{"compound": "interstitial oxygen near the interface between Si2N2O and Si(001)", "system": "bonded to 2 Si (charge 0) or 2 Si (charge -2), 0.6 Å into Si from interface 2", "method": "TASK", "remark": "one site in one model; shallow levels aren't counted; the defect moves or rebonds away from this site", "stable charge state throughout the Si band gap [e]": 0.00}
{"compound": "ZrSSe (S-Zr-Se from the bottom) on ZrSe2 bilayer in AbC AbC stacking", "system": "atomic planes listed from the bottom, A/B/C for anions, layers strained to share one in-plane unit cell", "method": "rev-vdW-DF2", "remark": "not checked against measurements; sensitive to the choice of valence shells", "distance from the top atomic plane of the lower layer to the bottom atomic plane of the upper layer [angstrom]": 2.947}
{"compound": "beta-silicon nitride", "space_group": "P63/m, hexagonal", "system": "Ag on the Si site (Ag_Si), charge -2, spin 1/2, about Cs symmetry, nucleus: Ag with 4 N at 2.04 to 2.09 Å, part of the defect and with the most spin", "method": "DFT-HSE06", "Voronoi spin population of the atom [electrons]": 0.422, "net s-electron spin within the atom's projector augmented-wave sphere [electrons]": -0.003, "local p-channel spin population (PAW-sphere projection) [electrons]": 0.012, "d contribution to the site's PAW-sphere spin magnetisation [electrons]": 0.379, "f-orbital spin population in the atom's PAW sphere [electrons]": 0.001}
{"compound": "monoclinic Hf0.5Zr0.5O2, space group P21/c, with Ga on 3.12% and P on 3.12% of cation sites", "system": "0 GPa, Hf15Zr15GaPO64 quasirandom supercell, single configuration", "method": "DFT-PBEsol", "remark": "not checked against measurements", "mean optical dielectric constant": 5.03}
{"compound": "second intermediate in the aqueous cleavage of the B-O bond of BF2-OSi(OH)3 (a cluster model of borosilicate glass) by HF with H3PO4", "system": "3 further explicit waters, etchant at 1 mol/L, its parts already together, associative path; at this point: adduct", "method": "B3LYP-D4/C-PCM", "boron–oxygen separation along the bond to the leaving group [angstrom]": 1.510}
{"compound": "In-Zn-O in the amorphous phase (In:Zn at. ratio 1:2)", "system": "Zn atom (neighbours O at 1.94, 1.95 and 1.96 Å; H at 1.78 Å; nearest metal Zn at 3.12 Å; 1.78 Å from the defect) at an O vacancy with two H 4.1 and 4.2 Å away (charge 0; as two H on metals; the missing O was bonded to 4 In; the metals nearest to the vacant site are In at 2.3 Å, In at 2.6 Å, In at 2.6 Å, In at 2.8 Å and Zn at 3.0 Å)", "method": "HSE06 ΔSCF on r2SCAN geometries", "remark": "not checked against measurements; a learned potential made the glass", "Zn 2p BE shift vs. mean Zn BE of the defect-free film [eV]": 0.10}
{"compound": "a free-standing (101) film of 6 cation layers cut from rutile (P42/mnm) GeO2", "system": "2×1 cell, with 1 × (O replaced by 2 F) on each face per 46 Å² cell", "method": "r2SCAN+rVV10", "remark": "not checked against measurements", "surface stress along the 8.81 Å cell edge (tensile positive) [N/m]": -1.80, "surface stress σs perpendicular to the 8.81 Å cell vector (negative if compressive) [N/m]": 0.95, "absolute value of the shear surface stress τxy with x parallel to the 8.81 Å lattice vector [N/m]": 0.83}
{"compound": "(001)Si/Si4O5N2 structure", "system": "added O atom (bonded to 1 H at 0.96 Å and 1 Si at 1.68 Å with an angle of 109°; 0.9 Å into the Si from the interface) at a Si dangling bond (backed by three Si, a centre of the Pb family) with added OH (charge 0; 0.7 Å into the Si from the interface) in a stack", "method": "PBEsol ΔSCF on HSE06 geometries", "remark": "atoms' shifts narrowly missed their lab check; one small model of the interface; includes this model's interface dipole", "O 1s core-level shift with respect to the mean binding energy in the interior of a-Si4O5N2 without the defect [eV]": -0.96, "O 1s ΔBE (initial-state part, ref. mean BE inside a-Si4O5N2 without the defect) [eV]": 0.01, "O 1s binding energy shift arising from final-state effects, relative to the average line inside the amorphous Si4O5N2 in the absence of the defect [eV]": -0.97}
{"compound": "regular Si-Si bond + H, near the SiO2/Si0.75Ge0.25(001) interface (Si0.75Ge0.25 strained to Si)", "system": "1.6 Å deep in Si0.75Ge0.25, measured from interface 1", "method": "TASK", "remark": "one site in one model; its depth differs with its charge; the same calculation in HSE06 missed its lab check", "trap energy ET − EV for the +1/-1 transition, with respect to the Si0.75Ge0.25 valence band [eV]": 0.44}
{"compound": "Al(C2H5)3 adsorbed at Al/Ni-terminated NiAl(110) with 2.4 nm⁻² of pre-adsorbed dmap", "system": "1.64 nm² cell, dmap: 1-dimethylamino-2-propoxide", "method": "r2SCAN+rVV10//rev-vdW-DF2", "remark": "the same calculation in rev-vdW-DF2 missed its lab check on clean surfaces; it may split as it lands; the layer has a lower arrangement that the search missed", "chemisorption or physisorption energy (negative if bound) [eV]": -0.56}
{"compound": "clean (100) surface of TiN", "system": "reaction InMe3 → InMe2* + Me* (dissociative adsorption), 1.16 nm² surface cell", "method": "r2SCAN+rVV10", "remark": "this method missed its lab check on barriers; a structure isn't fully relaxed", "activation energy from the adsorbed state [eV]": 0.63, "energy of the transition state above the separated reactants [eV]": -0.85, "reverse activation barrier Ea(rev) [eV]": 0.10, "overall activation energy, largest rise from any state to a later one [eV]": 0.63}
{"compound": "clean monoclinic ZrO2(-111) slab", "system": "surface Zr atom (bonded to 6 O, and to I of the adsorbate; 1.2 Å below the adsorbate-free surface's top heavy atom; one of 2 alike) beside intact adsorbed SiH2I2, θ = 0.75 nm⁻²", "method": "r2SCAN+rVV10", "remark": "partly dissociated, with a bond stretched by over 18%; at best metastable, as a reacted form is lower", "min. Zr-O bond distance [angstrom]": 2.02, "distance from Zr to its farthest bonded O neighbor [angstrom]": 2.28, "zirconium–iodine bond distance to the adsorbate [angstrom]": 3.35}
{"compound": "gaseous Mn(allyl)2", "system": "name: bis(allyl)manganese", "method": "binary-encounter-Bethe (BEB) theory on G0W0 levels//ωB97X-D3(BJ)", "remark": "not checked against measurements; a ground state's spin is unsure", "total electron impact ionisation cross-section at 50 eV [Å²]": 20.3, "total electron impact ionisation cross-section at 70 eV [Å²]": 21.4, "total electron impact ionisation cross-section at 100 eV [Å²]": 20.8, "total electron impact ionisation cross-section at 200 eV [Å²]": 16.8, "total electron impact ionisation cross-section at 500 eV [Å²]": 10.0, "total electron impact ionisation cross-section at 1000 eV [Å²]": 6.15}
{"compound": "hydrolytic cleavage of the germanium–silicon bond of the SiGe model compound GeH2(OH)-SiH3 facilitated by aqueous NH3", "system": "3 extra explicit H2O, [etchant] = 1 M, direct route, no adduct", "method": "r2SCAN-D4/SMD//B3LYP-D4", "remark": "this method missed its lab check", "reactant-complex free energy at 25 °C, referenced to the free reactants [kJ mol⁻¹]": 17.7, "G_rel(TS1) for Ge-O formation, Ge-Si scission and H transfer (T = 25 °C, separated reactants = 0) [kJ mol⁻¹]": 123.0, "intermediate free energy referenced to the free reactants (bond broken, entering group bonded to the centre, 25 °C) [kJ mol⁻¹]": 102.5, "G_rel of the 2nd TS (H transfer, 25 °C, reference: reactants at infinite separation) [kJ mol⁻¹]": 101.8, "free energy of the product complex with respect to the isolated reactants at 25 °C [kJ mol⁻¹]": -1.8}
{"compound": "amorphous Ga-Zn oxide (Ga:Zn = 5:1)", "system": "Ga atom (bonded to 4 O; 3.47 Å from the defect) at interstitial H (charge -1; as a hydroxyl; nearest metals Ga at 2.5 Å, Ga at 2.8 Å, Ga at 2.8 Å, Ga at 2.8 Å and Zn at 3.2 Å)", "method": "DFT-r2SCAN", "remark": "such values missed their lab check; a learned potential made the glass; metals trap two of the electrons", "gallium-71 quadrupolar coupling C_Q [MHz]": 24.5, "EFG tensor asymmetry": 0.69}
{"compound": "corundum (alumina)", "system": "interstitial Pt (Pt_i), charge -1, spin 1/2, about C1 symmetry, nucleus: Al with 5 O at 1.84 to 1.94 Å, 2.29 Å from the atom with the most spin", "method": "DFT-HSE06", "remark": "this charge is never the stable one; the isotropic part lacks core polarization", "isotropic ²⁷Al HFCC [MHz]": 178, "²⁷Al dipolar hyperfine coupling b (A∥ = a_iso + 2b) [MHz]": 9.72}
{"compound": "Ga-Zn-O in the amorphous phase (Ga:Zn at. ratio 1:1)", "system": "O atom (bonded to 1 Ga and 2 Zn; 3.60 Å from the defect) at an O vacancy (charge +2; the missing O was bonded to 2 Ga and 1 Zn; nearest metals Ga at 3.0 Å, Zn at 3.0 Å, Ga at 3.0 Å, Ga at 3.0 Å and Ga at 3.7 Å)", "method": "DFT-r2SCAN", "remark": "not checked against measurements; a learned potential made the glass; includes a lasting rearrangement of the glass; without the cell's charged background, about 0.2 eV higher per unit of positive charge; with the core hole its sign may differ", "initial-state O 1s core-level shift (CLS) from the mean O binding energy in the defect-free film [eV]": -0.47, "initial-state ΔBE(O 1s) vs. the same atom without the defect [eV]": -0.17}
{"compound": "hydroxylated m-HfO2(-111) (2.3 terminal OH nm⁻², 2.3 bridging OH nm⁻²)", "system": "reaction Ni(CO)4 → Ni(CO)3* + CO (neutral ligand's displacement), 1.31 nm² surface cell", "method": "transition-state theory on rev-vdW-DF2//r2SCAN+rVV10", "remark": "not checked against measurements", "decadic logarithm of the rate per available site in 1/s, from the gas phase over the barrier, at 1 Torr and 100 °C": -6.1, "decadic logarithm of the rate per available site in 1/s, from the gas phase over the barrier, at 1 Torr and 200 °C": -4.6, "decadic logarithm of the rate per available site in 1/s, from the gas phase over the barrier, at 1 Torr and 300 °C": -3.6, "decadic logarithm of the rate per available site in 1/s, from the gas phase over the barrier, at 1 Torr and 400 °C": -2.9, "log10 of the rate constant in s⁻¹ from the adsorbed state at 100 °C": -0.4, "log10 of the rate constant in s⁻¹ from the adsorbed state at 200 °C": 2.5}
{"compound": "bare Rh(111) surface", "system": "ordered monolayer of the phosphonic acid C11H25O4P (R-PO(OH)2 → RPO3H* + ½ H2, R = 11-hydroxyundecyl), coverage 3.22 molecules nm⁻², 1 per surface cell", "method": "BEEF-vdW on rev-vdW-DF2 geometries", "remark": "not checked against measurements", "reaction energy per molecule relative to the uncoated surface and gas-phase molecules (negative = favorable) [eV]": -1.85, "Φ_bare [eV]": 5.37}
{"compound": "wurtzite gallium nitride", "space_group": "P63mc, hexagonal", "system": "Al–Si defect pair (Al_Ga–Si_Ga), charge +1, atom: Al with 4 N at 1.88 to 1.95 Å, part of the defect", "method": "PBEsol ΔSCF on r2SCAN geometries", "remark": "such values missed their lab check, which had only other elements", "Al 2p core-level shift with respect to Al_Ga in the 0 charge state [eV]": 0.55}
{"compound": "C diffusion along the coincidence interface of Cu(111) with Si-terminated 3C-SiC(111)", "system": "13:9 lattice match, 13.9° rotation, strains of -1.4% and -1.4% in SiC", "method": "DFT-PBEsol", "remark": "the same calculation in r2SCAN missed its lab check; an idealized interface", "Em of interstitial C along [-101] [eV]": 0.77, "Em of interstitial C along [1-21] [eV]": 0.77}
{"compound": "C2H2* dissociation to CHC* + H* on the CoSi2(110) surface exposing both Co and Si", "method": "harmonic transition-state theory on optB88-vdW//rev-vdW-DF2", "remark": "the same calculation in rev-vdW-DF2 missed its lab check on barriers", "log10(kf/s⁻¹) at 200 °C": -5.2, "log10(kf/s⁻¹) at 300 °C": -1.9, "log10(kf/s⁻¹) at 400 °C": 0.4, "log10 of the site-normalized backward rate constant in s⁻¹ at unit coverages, 300 °C": 5.6, "log10 of the probability of reaction per surface impingement from the gas at 300 °C": 0.0}
{"compound": "clean Mo(110) surface", "system": "band of the scissor of NH2 bonded to two Mo (one mode per cell) at the reacting site after the step NH3 → NH2* + H* (NH3 dissociates at a bond to H), cell area 1.1 nm²", "method": "r2SCAN+rVV10", "remark": "not checked against measurements; the product may have lower forms", "surface-normal component of the infrared intensity per cell [km/mol]": 33}
{"compound": "reactant complex of the gas-phase oxidative addition Rh(EtCp)(CO) + HI → RhH(EtCp)I(CO)", "system": "spin singlet", "method": "r2SCAN-D4//ωB97X-D3(BJ)", "remark": "not checked against measurements", "ΔH(298 K) relative to separated reactants [kJ mol⁻¹]": -102.9}
{"compound": "atomic N on NH2-functionalized α-cristobalite SiO2(101) (4.9 NH2/nm²)", "system": "coverage 0.61 per nm², reacted: N2H2 (with NH2 from the surface, on Si)", "method": "r2SCAN+rVV10", "remark": "not checked against measurements; the surface is metastable, as it has a lower form; other products may be lower", "adsorption energy with surface reaction, referenced to the gas-phase molecule (exothermic negative) [eV]": -2.42}
{"compound": "rock-salt ZrN", "space_group": "Fm-3m", "system": "Pd migration by the vacancy mechanism, path: the lowest for long-range travel, on Zr's site, paired with a vacancy of Zr", "method": "DFT-PBEsol", "remark": "a rival form or path lies close; not checked against measurements", "migration volume (positive if pressure raises the barrier) [Å³]": 4.0, "lowest slope of migration energy vs. tensile biaxial strain in the (001) plane among hop orientations [meV/%]": -152, "strain derivative of the migration barrier for biaxial strain in the (001) plane (tensile positive), maximum over orientations [meV/%]": -88, "lower limit over orientations of the slope of hopping barrier versus tensile strain, uniaxial loading along [100] [meV/%]": -64, "largest (most positive) strain coefficient of the migration energy among orientations, under uniaxial tension along [100] [meV/%]": -10}
{"compound": "In-Ga-O in the amorphous phase (In:Ga at. ratio 2:1)", "system": "Ga atom (neighbours O at 1.82, 1.87, 1.95, 2.12 and 2.19 Å; nearest metal In at 3.06 Å), non-defective cell, melt-quench realization 3", "method": "HSE06 ΔSCF on r2SCAN geometries", "remark": "not checked against measurements; a learned potential made the glass", "Ga 2p BE shift vs. mean Ga BE of the defect-free film [eV]": -0.02}
{"compound": "amorphous In-Ga-Zn oxide (In:Ga:Zn = 1:3:2)", "system": "H atom (of a hydroxyl; nearest O at 0.970 and 1.96 Å; its O has Zn at 2.05 Å (which has 4 O), Zn at 2.15 Å (4 O), In at 2.30 Å (5 O)) at interstitial H (charge -1; as a hydroxyl; nearest metals Zn at 2.6 Å, Zn at 2.7 Å, Ga at 2.7 Å, In at 2.8 Å and Ga at 2.9 Å)", "method": "HSE06 on r2SCAN geometries", "remark": "such values missed their lab check, which had only other elements; a learned potential made the glass; metals trap two of the electrons, and in HSE06 such forms are almost never as stable as charge +1", "quadrupolar coupling C_Q(²H) [MHz]": 0.281, "EFG tensor asymmetry": 0.06}
{"compound": "titanium trialuminide", "space_group": "I4/mmm, tetragonal", "system": "dissolved Cr, chemical potentials bounded by the elemental phases or spontaneous vacancy formation, competing compounds not considered", "method": "RPBE on r2SCAN geometries", "remark": "the same calculation in r2SCAN missed its lab check; this route is in doubt", "Q (V_Al mechanism, equilibrium, Ti-rich, from the most stable site) [eV]": 2.48, "equilibrium Ea for Al-vacancy-assisted diffusion from the ground-state site, Al-rich [eV]": 4.74}
{"compound": "antiferrodistortive strontium titanate", "system": "Tc on the Ti site (Tc_Ti), charge 0, spin 3/2, about C1 symmetry, nucleus: Tc with 6 O at 1.97 to 2.00 Å, part of the defect and with the most spin", "method": "DD-PBE0 on HSE06 geometries", "remark": "not checked against measurements; some of the distortion may be the host's own; the sign means little, as η is near 1", "eQV_zz/h for the technetium-99 nucleus [MHz]": 1.01}
{"compound": "CH3NH2* dissociation to CH2NH2* + H* on the Ti5Si3(0001) surface exposing both Si and Ti", "method": "harmonic transition-state theory on optB88-vdW//rev-vdW-DF2", "remark": "the same calculation in rev-vdW-DF2 missed its lab check on barriers; the program warned about an electronic state", "log10(kf/s⁻¹) at 200 °C": 7.5, "log10(kf/s⁻¹) at 300 °C": 8.4, "log10(kf/s⁻¹) at 400 °C": 9.0, "log10 of the site-normalized backward rate constant in s⁻¹ at unit coverages, 300 °C": -6.3, "log10 of the probability of reaction per surface impingement from the gas at 300 °C": 0.0}
{"compound": "reaction Ir(C2H4)2(Cp)* → Ir(cyclo[CCHCHCHCH])(C2H4)2* + H* on Si-terminated IrSi(011) (axes b < a < c)", "method": "optB88-vdW//rev-vdW-DF2", "remark": "this method puts whole depositions too far uphill; an adsorbate's ring lies on the surface, and has nearly left its metal", "reaction energy at infinite separation of the adsorbed species [eV]": -0.80}